Computed values

Ba3Cr2MoO9 (P6_3/mmc, no. 194) by r²SCAN+U => occupation n_5p per Ba atom 5.9, Ba 5p-band center vs. VBM (occupied states) -11.22 eV, occupation n_3d per Cr atom 4.1, Cr 3d-band center vs. VBM (occupied states) -2.18 eV, occupation n_4d per Mo atom 3.4, Mo 4d-band center vs. VBM (occupied states) -5.22 eV
LuPdIn (P-62m, no. 189) by r2SCAN => volume per atom 20.7 Å3/atom
K3CmBr6 (P2_1/c, no. 14) by r²SCAN+rVV10 => total magnetic moment 7 μB per formula unit, μ0M 0.23 T
ZrP2S8 (P-4n2) by r²SCAN+rVV10 => energy above the convex hull 3 meV per atom, cohesive energy 4.10 eV per atom, D_calc 2.45 g/cm3
C16H8Cl2N6NiO4 (P-1, no. 2) by r²SCAN+rVV10 => effective mass of electrons 5.60 m_0
melilite-type Na2ZnV2O7 by r2SCAN => magnitude of the Zn quadrupole coupling constant 6.50 MHz, highest NQR transition frequency for Zn 1.95 MHz, V-site Vzz -2.81 ×10²¹ V/m², asymmetry parameter η of the V EFG tensor 0.96, magnitude of the V quadrupole coupling constant 3.54 MHz, highest NQR transition frequency for V 0.683 MHz
FrMnGaF6 (Imma, no. 74) by r²SCAN+U => separation of the two highest valence bands in the VBM spin channel 0.36 eV
Ca2MgAu4Si3 (P-4m2, no. 115) by r2SCAN => absorption cross section per unit volume of a small sphere in water from 400 to 700 nm 21 μm²/μm³, absorption cross section per unit volume of a small sphere in water from 700 to 1350 nm 7.5 μm²/μm³